DFT results

one adsorbed Si atom on an Ti(0001) substrate by transition-state theory on RPBE with PBEsol's prefactor (remark: the same calculation in r2SCAN+rVV10 missed its lab check on barriers; only a scale, as the barrier is under 3 kT) → rate per path of hopping in the easiest direction (250 °C) 5.8e+11 s⁻¹, rate per path of hopping in the easiest direction (400 °C) 9.8e+11 s⁻¹
lone Mo adatom on the Sn-alloyed Cu(111) surface, with Sn in 25% of top-layer sites by transition-state theory on PBEsol with r²SCAN+rVV10's prefactor (remark: not checked against measurements; functionals disagree on its spin; the added element's arrangement is assumed) → rate per path of hopping in the easiest direction (25 °C) 54000 s⁻¹, rate per path of hopping in the easiest direction (100 °C) 1.7e+06 s⁻¹, rate per path of hopping in the easiest direction (250 °C) 8.9e+07 s⁻¹, rate per path of hopping in the easiest direction (400 °C) 7.9e+08 s⁻¹
a single Au adatom on bare β-Si3N4(0001) by transition-state theory on rev-vdW-DF2 with r²SCAN+rVV10's prefactor (remark: the same calculation in r2SCAN+rVV10 missed its lab check on barriers; the surface is metastable, as it has a lower form) → rate per path of hopping in the easiest direction (25 °C) 1.2e-12 s⁻¹, rate per path of hopping in the easiest direction (100 °C) 1e-07 s⁻¹, rate per path of hopping in the easiest direction (250 °C) 0.042 s⁻¹, rate per path of hopping in the easiest direction (400 °C) 54 s⁻¹
individual H atom on an uncovered AlN(10-10) substrate by transition-state theory on r²SCAN+rVV10 (remark: this method missed its lab check on barriers) → rate per path of hopping in the easiest direction (25 °C) 2.9e-11 s⁻¹, rate per path of hopping in the easiest direction (100 °C) 1.8e-06 s⁻¹, rate per path of hopping in the easiest direction (250 °C) 0.55 s⁻¹, rate per path of hopping in the easiest direction (400 °C) 650 s⁻¹
a single Cu adatom on bare ZrN(100) by transition-state theory on rev-vdW-DF2 with r²SCAN+rVV10's prefactor (remark: the same calculation in r2SCAN+rVV10 missed its lab check on barriers; the search for paths was incomplete; the program warned about an electronic state; only a scale, as the barrier is under 3 kT) → rate per path of hopping in the easiest direction (25 °C) 1e+11 s⁻¹, rate per path of hopping in the easiest direction (100 °C) 1.8e+11 s⁻¹, rate per path of hopping in the easiest direction (250 °C) 3.3e+11 s⁻¹, rate per path of hopping in the easiest direction (400 °C) 4.6e+11 s⁻¹
lone Mo adatom on the Zr-alloyed Ru(0001) surface, with Zr in 25% of top-layer sites by transition-state theory on PBEsol with r²SCAN+rVV10's prefactor (remark: not checked against measurements; the added element's arrangement is assumed) → rate per path of hopping in the easiest direction (25 °C) 1.1e-23 s⁻¹, rate per path of hopping in the easiest direction (100 °C) 1.6e-16 s⁻¹, rate per path of hopping in the easiest direction (250 °C) 2.4e-08 s⁻¹, rate per path of hopping in the easiest direction (400 °C) 0.00079 s⁻¹
one adsorbed Cu atom on an Hf(0001) substrate by transition-state theory on RPBE with PBEsol's prefactor (remark: the same calculation in r2SCAN+rVV10 missed its lab check on barriers; the slab's magnetism may be an artefact; only a scale, as the barrier is under 3 kT) → rate per path of hopping in the easiest direction (250 °C) 1.3e+11 s⁻¹, rate per path of hopping in the easiest direction (400 °C) 2.4e+11 s⁻¹
a single Fe adatom on bare TiN(111), ending in Ti by transition-state theory on rev-vdW-DF2 (remark: the same calculation in r2SCAN+rVV10 missed its lab check on barriers; the program warned about an electronic state; functionals disagree on its spin) → rate per path of hopping in the easiest direction (25 °C) 5.9e+09 s⁻¹, rate per path of hopping in the easiest direction (100 °C) 2e+10 s⁻¹, rate per path of hopping in the easiest direction (250 °C) 7.7e+10 s⁻¹
a single Pt adatom on one layer of pseudomorphic Pt on W(110) by transition-state theory on RPBE with r²SCAN+rVV10's prefactor (remark: not checked against measurements; the added element's arrangement is assumed) → rate per path of hopping in the easiest direction (25 °C) 2.2e+06 s⁻¹, rate per path of hopping in the easiest direction (100 °C) 3.1e+07 s⁻¹, rate per path of hopping in the easiest direction (250 °C) 6.2e+08 s⁻¹, rate per path of hopping in the easiest direction (400 °C) 3.3e+09 s⁻¹
a single W adatom on monolayer WS2 by transition-state theory on rev-vdW-DF2 with r²SCAN+rVV10's prefactor (remark: the same calculation in r2SCAN+rVV10 missed its lab check on barriers; the adatom is metastable, as it's lower once it enters or rearranges the surface) → rate per path of hopping in the easiest direction (25 °C) 150000 s⁻¹, rate per path of hopping in the easiest direction (100 °C) 4.9e+06 s⁻¹, rate per path of hopping in the easiest direction (250 °C) 2.6e+08 s⁻¹, rate per path of hopping in the easiest direction (400 °C) 2.4e+09 s⁻¹
one Cl atom adsorbed on bare β-Mo2N-type tetragonal W2N(001) by transition-state theory on RPBE with rev-vdW-DF2's prefactor (remark: the same calculation in r2SCAN+rVV10 missed its lab check on barriers; the surface is metastable, as it has a lower form) → rate per path of hopping in the easiest direction (25 °C) 2.3e+09 s⁻¹, rate per path of hopping in the easiest direction (100 °C) 1e+10 s⁻¹, rate per path of hopping in the easiest direction (250 °C) 5.8e+10 s⁻¹, rate per path of hopping in the easiest direction (400 °C) 1.5e+11 s⁻¹
a single Mn adatom on θ-TaN(0001), with a full layer of NH in the places of the next N by transition-state theory on rev-vdW-DF2 (remark: the same calculation in r2SCAN+rVV10 missed its lab check on barriers; an idealized termination) → rate per path of hopping in the easiest direction (25 °C) 0.033 s⁻¹, rate per path of hopping in the easiest direction (100 °C) 25 s⁻¹, rate per path of hopping in the easiest direction (250 °C) 49000 s⁻¹, rate per path of hopping in the easiest direction (400 °C) 3.3e+06 s⁻¹
a single Ag adatom on Si(100)-(2×1), with one Cl on each dimer atom by transition-state theory on HSE06//r²SCAN+rVV10 with r²SCAN+rVV10's prefactor (remark: the same calculation in r2SCAN+rVV10 missed its lab check on barriers; may depend on the cell and k-mesh) → rate per path of hopping in the easiest direction (25 °C) 1.9e+08 s⁻¹, rate per path of hopping in the easiest direction (100 °C) 1.1e+09 s⁻¹, rate per path of hopping in the easiest direction (250 °C) 7.4e+09 s⁻¹, rate per path of hopping in the easiest direction (400 °C) 2.2e+10 s⁻¹
one adsorbed Cu atom on an Ir(111) substrate by transition-state theory on r²SCAN+rVV10 (remark: this method missed its lab check on barriers) → rate per path of hopping in the easiest direction (25 °C) 3.7e+09 s⁻¹, rate per path of hopping in the easiest direction (100 °C) 1.3e+10 s⁻¹, rate per path of hopping in the easiest direction (250 °C) 5.8e+10 s⁻¹
a single Cu adatom on Ta(110) with Al in a quarter of its top layer by transition-state theory on RPBE with r²SCAN+rVV10's prefactor (remark: not checked against measurements; the added element's arrangement is assumed) → rate per path of hopping in the easiest direction (25 °C) 90000 s⁻¹, rate per path of hopping in the easiest direction (100 °C) 2.6e+06 s⁻¹, rate per path of hopping in the easiest direction (250 °C) 1.2e+08 s⁻¹, rate per path of hopping in the easiest direction (400 °C) 1e+09 s⁻¹
single W adatom on Mo(110) covered by one pseudomorphic Ta layer by transition-state theory on RPBE with r²SCAN+rVV10's prefactor (remark: not checked against measurements; the added element's arrangement is assumed) → rate per path of hopping in the easiest direction (25 °C) 130 s⁻¹, rate per path of hopping in the easiest direction (100 °C) 15000 s⁻¹, rate per path of hopping in the easiest direction (250 °C) 3.1e+06 s⁻¹, rate per path of hopping in the easiest direction (400 °C) 6.2e+07 s⁻¹